First-principles data

reaction NH2* + O* → NH* + OH* on Al-terminated Al3Ti(110) by optB88-vdW//rev-vdW-DF2 (remark: not checked against measurements) -> reaction energy (each species adsorbed separately) 0.58 eV
cyclo[CH2CH2CH2CH2CH2CH]* → cyclo[CH2CH2CH2CH2CHCH]* + H* on Mo(111) by RPBE//rev-vdW-DF2 (remark: not checked against measurements) -> reaction energy (each species adsorbed separately) -0.05 eV
dissociation of Ta(NH)Cl2* into Ta(NH)Cl* and Cl* on N-terminated ε-TaN(10-11) by r2SCAN+rVV10//rev-vdW-DF2 (remark: this method puts whole depositions too far uphill) -> reaction energy (each species adsorbed separately) -0.15 eV
Si(111) surface with each topmost Si atom bonded to one H atom, etch step (*Si)3Si• + Br2(g) → (*Si)3SiBr + Br(g) (the dangling bond taking Br from Br2), 1.15 nm² cell by HSE06-D3(BJ)//r2SCAN+rVV10 with a CCSD(T) cluster correction (remark: not checked against measurements; its electronic state is in doubt; without the halogen atom's spin-orbit coupling) -> reaction energy (from the separated reactants to the adsorbed products, before desorption) -1.94 eV
CH2NH* dissociation to CHNH* + H* over the hexagonal MoSi2(10-11) surface with Si termination by rev-vdW-DF2 (remark: not checked against measurements) -> reaction energy (each species adsorbed separately) -0.07 eV
the reaction AlF3* → AlF2* + F* on Rh(211) by r2SCAN+rVV10//rev-vdW-DF2 (remark: this method puts whole depositions too far uphill; the slab's lower magnetic state isn't used) -> reaction energy (each species adsorbed separately) 0.59 eV
release of N,N'-dimethylacetamidinate from adsorbed Al(Me-amd)(CH3) as Me-amd*, leaving Al(CH3)*, on Al/Co-terminated CoAl(110), Me-amd: N,N'-dimethylacetamidinate by optB88-vdW//rev-vdW-DF2 (remark: this method puts whole depositions too far uphill) -> reaction energy (each species adsorbed separately) -0.12 eV
organosilicate glass (SiCOH) with two methyl groups to three Si (modelled as Si27C18O45H54), reaction Si-O + HCl → Si-Cl + H-O of one molecule with one Si-O bond, at one 1.62 Å bond picked as typical, with the attacked Si bonded to 3 O and 1 C, and the leaving O to 2 Si at an angle of 150° to the bond by r2SCAN on r2SCAN+rVV10 geometries (remark: the same calculation in r2SCAN+rVV10 missed its lab check on reaction energies; the glass is a bond-switching model) -> reaction energy (from the free gas and the empty glass, negative if favourable) 0.74 eV
reaction Ru(acac)(CO)* → Ru(CO)* + acac* on Ru/Si-terminated CsCl-type RuSi(110), acac: acetylacetonate by RPBE//rev-vdW-DF2 (remark: this method puts whole depositions too far uphill) -> reaction energy (each species adsorbed separately) 0.79 eV
reaction Sc(cyclo[CCHCHCHCH])CpCl* → ScCpCl* + cyclo[CCHCHCHCH]* on Al/Sc-terminated Al3Sc(111) by rev-vdW-DF2 (remark: this method puts whole depositions too far uphill) -> reaction energy (each species adsorbed separately) 0.24 eV
dissociation of adsorbed SiHCl2 into adsorbed SiCl2 and H on the Ni/Si-terminated NiSi(111) surface by RPBE//rev-vdW-DF2 (remark: not checked against measurements) -> reaction energy (each species adsorbed separately) -0.51 eV
4H-SiC(0001) with bilayer-height steps and H termination away from the reaction site, reaction Al(CH3)3(g) → Al(CH3)2* + CH3* (dissociative adsorption; Al(CH3)2 goes to the C atom and CH3 to the Si atom) at an atom of a step's edge and a top atom bonded to it (bare C and bare Si), 2.62 nm² cell by HSE06-D3(BJ)//r2SCAN+rVV10 (remark: not checked against measurements) -> reaction energy (from the separated reactants to the product) -3.74 eV
bare Ru(0001), reaction [C6H6N]* + Ru(dmbd)(CO)3 → [C6H6N]Ru(dmbd)(CO)2* + CO (Ru(dmbd)(CO)3 = tricarbonyl(2,3-dimethylbutadiene)ruthenium) at a full inhibitor layer of aniline (bound by aniline → C6H6N* + ½ H2; 1.9 per nm²), 1.57 nm² cell by r2SCAN+rVV10 (remark: not checked against measurements) -> reaction energy (from the separated reactants to the adsorbed products) -1.89 eV, reaction energy (from the separated reactants to the separated products) 0.29 eV
SiCl3N(CH3)2 dissociation into N(CH3)2 and SiCl3 on the Ni-terminated (100) surface of δ-Ni2Si (lattice axes b < a < c) by optB88-vdW//rev-vdW-DF2 (remark: not checked against measurements) -> reaction energy (each species adsorbed separately) -0.43 eV
the reaction CCHCHC* → 2 CHC* on Ni(111) by r2SCAN+rVV10//rev-vdW-DF2 (remark: not checked against measurements) -> reaction energy (each species adsorbed separately) 0.21 eV
the reaction SiH3SiHSiH3* → SiH3SiH* + SiH3* on Si-terminated C54-TiSi2(111) by RPBE//rev-vdW-DF2 (remark: not checked against measurements) -> reaction energy (each species adsorbed separately) -0.17 eV
dissociation of adsorbed SiH3Cl into adsorbed SiH3 and Cl on the Si/Ti-terminated Ti5Si3(0001) surface by r2SCAN+rVV10//rev-vdW-DF2 (remark: not checked against measurements; run without spin, with rev-vdW-DF2's change with spin added; the program warned about an electronic state) -> reaction energy (each species adsorbed separately) -1.57 eV
reaction SiI4* → SiI3* + I* on Si-terminated ZrSi2(021) (axes c < a < b) by rev-vdW-DF2 (remark: not checked against measurements) -> reaction energy (each species adsorbed separately) -1.14 eV
reaction TiCpCl3* → TiCl3* + (Cp)* on Si-terminated TiSi(210) (axes b < c < a) by optB88-vdW//rev-vdW-DF2 (remark: this method puts whole depositions too far uphill) -> reaction energy (each species adsorbed separately) -0.29 eV
surface reaction SiH2F* → SiH2* + F* on the Si-terminated IrSi(011) surface (axes b < a < c) by optB88-vdW//rev-vdW-DF2 (remark: not checked against measurements) -> reaction energy (each species adsorbed separately) -0.33 eV
dissociation of adsorbed SiCl4 into SiCl3* and Cl* on Si-terminated t-WSi2(112) (tetragonal) by r2SCAN+rVV10//rev-vdW-DF2 (remark: not checked against measurements) -> reaction energy (each species adsorbed separately) -1.64 eV
Si2N2O (amorphous), reaction Si-N + H2 → Si-H + H-N of one molecule with one Si-N bond, mean over 3 typical bonds by r2SCAN+rVV10 (remark: this method missed its lab check on reaction energies; a learned potential made the glass; at some sites the attacked bond doesn't fully break) -> reaction energy (from the free gas and the empty glass, negative if favourable) 1.85 eV
a-SiO2 (4.1 OH/nm²), reaction EtSH → SEt* + H* (by S-H scission, opening one of the surface's Si-O bonds; EtSH = ethanethiol), 1.45 nm² cell by HSE06-D3(BJ)//r2SCAN+rVV10 (remark: not checked against measurements; one patch of a glass that a learned potential made; the slab has a lower form) -> reaction energy (from the separated reactants to the adsorbed products) -0.07 eV
surface step CH3CC* + O* → CH2CC* + OH* on the (111) face of copper by RPBE//rev-vdW-DF2 (remark: not checked against measurements) -> reaction energy (each species adsorbed separately) 0.39 eV